Simulation summary

1. In$_2$Se [P$\bar{3}$m1]: r²SCAN+rVV10 interband ε$_2$ averaged over 800–2500 nm 15
2. SrNiAuGa$_2$ [P4/nmm]: r²SCAN Ga 4p electron count per atom (filled states) 2.5, centre of gravity of the occupied Ga 4p states with respect to the Fermi energy -2.85 eV
3. Ca$_6$In$_5$Bi [Cmmm]: r²SCAN avg. Bader charge (Ca) 1.32 e, avg. Bader charge (In) -1.25 e, avg. Bader charge (Bi) -1.65 e
4. Hf3Zr3ZnBi2 [P-62m]: r²SCAN average Bader volume per Hf atom 19.3 Å^3, average Bader volume per Zr atom 18.9 Å^3, average Bader volume per Zn atom 21.3 Å^3, average Bader volume per Bi atom 32.3 Å^3
5. La$_8$Mg [I4/mmm]: r²SCAN density of states at the Fermi energy 1.36 per eV per atom
6. Y$_2$Pd$_5$Sn$_2$ [P4/mmm]: r²SCAN avg. Bader charge (Y) 1.74 e, avg. Bader charge (Pd) -0.64 e, avg. Bader charge (Sn) -0.15 e
7. La$_4$Mg [R$\bar{3}$m]: r²SCAN ρλ figure of merit along the worst transport axis 16.6 ×10⁻¹⁶ Ω m²
8. CaFe$_2$O$_4$ [Cmcm]: r²SCAN+U elastic constant C$_{11}$ 333 GPa, elastic constant C$_{12}$ 97.7 GPa, elastic constant C$_{13}$ 106 GPa, elastic constant C$_{22}$ 293 GPa, elastic constant C$_{23}$ 137 GPa, elastic constant C$_{33}$ 301 GPa